compound & space group & case & theory & remark & result \\
\hline
gas-phase adduct of W(OH)2Br3 with H2O preceding protonolysis to W(OH)3Br2 and HBr & - & doublet & ωB97M-V//ωB97X-D3(BJ) & not checked against measurements; strong spin-orbit coupling is left out & enthalpy at 298 K relative to the separated reactants -73.8 kJ/mol \\
amorphous In-Ga-Zn oxide (In:Ga:Zn = 1:1:2) & - & O atom (bonded to 1 Ga and 3 Zn; 3.74 Å from the defect) at interstitial H (charge -1; as a hydroxyl; nearest metals Zn at 2.4 Å, Zn at 2.4 Å, Zn at 2.5 Å, Zn at 2.8 Å and In at 2.9 Å) & LAK on r2SCAN geometries & such values missed their lab check; a learned potential made the glass; it may ionize in a larger cell; metals trap two of the electrons, and in HSE06 such forms are almost never as stable as charge +1; includes a lasting rearrangement of the glass & quadrupole coupling C_Q of ¹⁷O -1.90 MHz \\
adsorbed TaBr$_{5}$ on the silicon-terminated (10$\bar{1}$2) surface of TaSi$_{2}$ already bearing 3.9 N(CH$_{3}$)$_{2}$ per square nanometer & - & cell cross-section 1.53 nm^2 & optB88-vdW//rev-vdW-DF2 & the same calculation in rev-vdW-DF2 missed its lab check on clean surfaces; it may split as it lands & adsorption energy (negative if bound) -0.94 eV \\
C segregated to the coincidence interface between Cu(111) and W(110) & - & A = 1.11 nm² per solute, coincidence lattice of 10:8 surface meshes, azimuthal rotation 5.3°, W strained by -0.3% and -2.3% & DFT (r2SCAN) & not checked against measurements; an idealized interface, with no sites tried inside the W & segregation energy from an interstitial site in bulk Cu (negative if bound) (most stable site) -1.92 eV \\
F⁻-induced cleavage of the Si-C bond of SiF$_{3}$-CH$_{2}$NH$_{2}$ in water (cluster model of an as-deposited or plasma-treated low-k film) & - & 3 additional explicit H₂O, etchant at 1 mol L⁻¹, associative reaction path & ωB97M-V/SMD//B3LYP-D4 & this method missed its lab check; no saddle was found, so a constrained structure stands in for it & electronic energy of the first transition state relative to the separated reactants (Si-O forms and H transfer) -25.4 kJ/mol \\
hafnon (HfSiO$_{4}$) & - & Al substitutional on Si adjacent to an Al substitutional on Si, charge 0, C1 symmetry, atom: the defect's Al, with 4 O as neighbours & PBEsol at r2SCAN's lattice & - & single-atom (Einstein) wavenumber (stiffest axis, with all other atoms held) 685 cm-1 \\
an adatom of Cs on free-standing monolayer h-BN & - & - & rev-vdW-DF2 & the electrons may not be bound; the conduction band edge is a weakly bound state; such values missed their lab check & transition level below conduction band (+1/0) 1.75 eV \\
AlN & #186 & (10$\bar{1}$0) cleavage through a layer of substitutional Si on N sites, wurtzite phase, Si areal density 1.62 nm⁻², i.e. 1 per 4 in-plane primitive cells, no net charge, cleavage between atomic layers separated by 1.79 Å, mixed Al/N termination on each side & DFT (r2SCAN) & on a k-mesh that may miss the band edges & calculated band gap (at a rigid opening of 0.25 Å) 0.90 eV; calculated band gap (at a rigid opening of 0.45 Å) 0.92 eV; calculated band gap (at a rigid opening of 0.65 Å) 0.90 eV; calculated band gap (at a rigid opening of 0.9 Å) 0.86 eV; calculated band gap (at a rigid opening of 1.4 Å) 0.83 eV; calculated band gap (at a rigid opening of 2.2 Å) 0.86 eV \\
hexagonal La$_{2}$O$_{3}$ & - & Si substitutional on La, overall spin moment 1 μB when the defect charge is 0, 0 μB when it is -1, metastable arrangement when it is 0 & hybrid DFT (HSE06) & one charge is never the lowest (negative U); such energies were too low in their lab check & vertical emission energy if radiative (electron capture at charge 0) 0.32 eV; vertical photoionization energy (electron release from charge -1) 3.02 eV \\
ordered Ga$_{0.25}$Al$_{0.75}$P & #215 & Hf substitutional on Ga, atomically ordered alloy, each species in equilibrium with its pure elemental phase & r2SCAN with HSE06 band edges & not checked against measurements & formation energy with Fermi level in mid gap 0.22 eV; most stable charge with Fermi level in mid gap 1 e \\
GaAs(110) (clean surface) & - & etch step (*As)2(*AsH)GaBr → the surface without it + GaBr(g) (GaBr leaving; once the site has reacted with 1 HBr), supercell cross-section 1.35 nm² & HSE06-D3(BJ)//r2SCAN+rVV10 & its k-points omit Γ, so the gap may be too wide & calculated gap of the thin slab with its surface states (before the step) 2.05 eV; highest occupied level of the slab (before the step, relative to vacuum) -5.94 eV; lowest unoccupied level of the slab (before the step, relative to vacuum) -3.89 eV; calculated gap of the thin slab with its surface states (after the step, with any gaseous product gone) 1.75 eV; highest occupied level of the slab (after the step, with any gaseous product gone, relative to vacuum) -5.64 eV; lowest unoccupied level of the slab (after the step, with any gaseous product gone, relative to vacuum) -3.89 eV \\
diamond-cubic Si (Fd-3m) with 3.12% of its atoms replaced by Zn (1.5×10²¹ cm⁻³) & - & non-SOC calculation, ordered array of neutral impurities, host at its undoped r2SCAN lattice constants & TASK on r2SCAN geometries & the same calculation in HSE06 missed its lab check & calculated change in the band gap on doping (between the host-like band edges) -0.297 eV \\
OH-terminated amorphous HfO$_{2}$ (6.7 OH nm⁻²) & - & surface Hf atom (bonded to 7 O, and to Cl of the adsorbate; 3.3 Å below the adsorbate-free surface's top heavy atom) beside intact adsorbed SiMe2Cl2, θ = 0.84 nm⁻² & HSE06 ΔSCF on r2SCAN+rVV10 geometries & its lab check passed, but had no case like this; one small patch, and a learned potential made the glass; its calibration, in a metal, may not carry over; at best metastable, as a reacted form is lower; a bond of the surface opens; less sure for a transition metal in a compound & core-level Hf 4f7/2 binding energy (from the vacuum level of the adsorbate-free surface, calibrated to one measured line) 20.94 eV \\
one adsorbed zinc atom at a step with a triangular microfacet (B type) on the (111) surface of palladium & - & - & transition-state theory on RPBE with PBEsol's prefactor & the same calculation in r2SCAN+rVV10 missed its lab check on barriers; the slab's magnetism may be an artefact; only a scale, as the barrier is under 3 kT & rate per path of hopping on the terrace (250 °C) 2e+11 s⁻¹; rate per path of hopping on the terrace (400 °C) 3.4e+11 s⁻¹ \\
clean Rh(111) & - & ordered monolayer of the carboxylic acid C11H5F17O2 (R-COOH → RCOO* + ½ H2, R = 1H,1H,2H,2H-perfluorodecyl) & r2SCAN+rVV10 on rev-vdW-DF2 geometries & this kind of calculation missed its lab check & packing density with the lowest energy per molecule (out of 2.3, 2.68 and 3.22) 2.68 molecules/nm² \\
Al-terminated NiAl(100) with an adlayer of NH$_{2}$ & - & cell cross-section 1.0 nm^2 & optB88-vdW//rev-vdW-DF2 & not checked against measurements; the surface itself rearranges; at best metastable in rev-vdW-DF2 & mean formation energy per adsorbate (13.1 per nm², against NH3(g) and H2(g)) -0.97 eV \\
trimethylsilylated α-cristobalite SiO$_{2}$(101) (2.4 OSiMe3/nm², 2.4 OH/nm²) & - & C atom (in C2H2; bonded to H and C, and to Si of the surface) of reacted C2H2 (turned into C3H5 (with CH3 from the slab, on Si)), θ = 0.61 nm⁻² & PBEsol ΔSCF on r2SCAN+rVV10 geometries & its lab check passed, but had no case like this; one of several forms of this termination; other products may be lower & core-level C 1s binding energy (from the vacuum level of the adsorbate-free surface, calibrated to one measured line) 288.46 eV \\
wz-AlN:Ca,Si with 16.7% Ca and 16.7% Si as percentages of all cation sites & - & uniform switching path through layered-hexagonal, (0001) film, ε$_{biax}$ = -1%, one quasirandom Al$_{32}$Ca$_{8}$Si$_{8}$N$_{48}$ cell & DFT (LDA) & not checked against measurements & switching barrier 509.5 meV per formula unit; energy of the reversed state relative to the start, with the dopants left in place -9.7 meV per formula unit; spontaneous polarization (half the charge switched along c) 133.5 μC/cm² \\
SiO$_{2}$ with an underlying Si$_{3}$N$_{4}$ layer & - & N dangling bond (backed by two Si) (charge 0; spin moment 1 μB; 4.4 Å into the amorphous Si3N4 from the interface; nearest its centre are N at 0.0 Å, Si at 1.7 Å and Si at 1.7 Å) in a stack & PBEsol on HSE06 geometries & atoms' shifts narrowly missed their lab check; one small model of the interface & initial-state Si 2p binding-energy shift caused by the defect (one atom 3.3 Å from the defect's centre) 0.00 eV; initial-state Si 2p binding-energy shift caused by the defect (one atom 3.4 Å from the defect's centre) 0.02 eV \\
tetragonal (P42/nmc) ZrO2 with Al on 6.25% of the cation sites and compensating vacancies on 1.56% of the O sites, with the dopants filling adjacent cation planes in turn, normal to the polar phase's c axis & - & stress-free, Zr30Al2O63 cell & hybrid DFT (HSE06) & not checked against measurements & calculated band gap (counting any defect levels) 5.49 eV \\
I/Ru(0001) with 1.3 I atoms nm⁻² adsorbed on the originally clean surface & - & removal of one surface atom as Ru(g), 0.76 nm^2 surface supercell & r2SCAN+rVV10 & not checked against measurements; an upper bound & removal energy (at the easiest site found, with any ligands taken from the surface) 8.23 eV \\
reaction Cu(acac)2* + H* → Cu(acac)* + Hacac* on Al/Cu-terminated θ-CuAl2(101) & - & Hacac: acetylacetone (enol), acac: acetylacetonate & RPBE//rev-vdW-DF2 & this method puts whole depositions too far uphill & reaction energy (each species adsorbed separately) 0.54 eV \\
an O vacancy near the interface of amorphous Y2O3 on amorphous SiO2 & - & 0.2 Å into the amorphous SiO2 from interface 1, at a site bonded to 2 Si + 1 Y, Fermi level at the VBM of amorphous Y2O3, against O2 molecules & hybrid DFT (HSE06) & one site in one model; not converged with the cell's size; not checked against measurements & formation energy (charge +2) 2.69 eV \\
isolated In adatom at the A step of stepped Ag(111) (square microfacet) & - & - & transition-state theory on r2SCAN+rVV10 & this method missed its lab check on barriers & rate per path of descending the step by a hop (25 °C) 1.2e+07 s⁻¹; rate per path of descending the step by a hop (100 °C) 1.2e+08 s⁻¹; rate per path of descending the step by a hop (250 °C) 1.5e+09 s⁻¹; rate per path of descending the step by a hop (400 °C) 6.3e+09 s⁻¹ \\